First-principles data

compound  symmetry  system  theory  remark  mean electron effective mass [electron masses]  measured
GeSiO4  P21  +1% uniaxial strain along [100]  DFT (PBE)  -  0.59  -
α-GeS  -  -  DFT-LDA  -  0.19  -
orthorhombic InCrO<sub>3</sub>  Pna2<sub>1</sub>, orthorhombic  +2.4% equibiaxial strain in (100), other strain components zero  PW91  -  0.34  -
W2SeTe3  P-6m2  P3m1 order with 0% unlike pairs  DFT (PBE)  doubtful: the gap is so narrow that the bands may be inverted  0.46  -
orthorhombic ordered Sn<sub>0.2</sub>Si<sub>0.8</sub>C  Imm2, orthorhombic  -  DFT-LDA  -  0.30  -
tetragonal CdIn<sub>2</sub>Se<sub>4</sub>  P-42m, tetragonal  (001) biaxial strain, ε = -0.5%  DFT (PBEsol)  -  0.11  unstrained CdIn2Se4 (α, P-42m): electron mass = 0.15 m_e (300 K, thermoelectric power)
CaCdCl4  P2/m  -  PBE+D4  -  0.48  -
InGaO3  Cm  +2% uniaxial strain along [010]  DFT-LDA  -  0.16  -